Calculations on the initial uptake of (cyclopentadienyl)tris(dimethylamido)hafnium with no inhibitor on bare Ir(111) versus amorphous SiO2 with 4.1 OH per nm² (precursor at 10 Pa) with transition-state theory on r²SCAN+rVV10 (no better than guessing on published processes) (remark: this method missed its lab check on sticking probabilities; first steps on ideal surfaces, not a film's selectivity; one patch of a glass that a learned potential made; the slab has a lower form; this approach missed its lab check on selectivity; uptake on Ir(111) may be too high) yield a log10 of the uptake rate ratio of Ir(111) to SiO2 at 150 °C of 0.0, a log10 of the uptake rate ratio of Ir(111) to SiO2 at 250 °C of 0.0 and a log10 of the uptake rate ratio of Ir(111) to SiO2 at 350 °C of 0.0.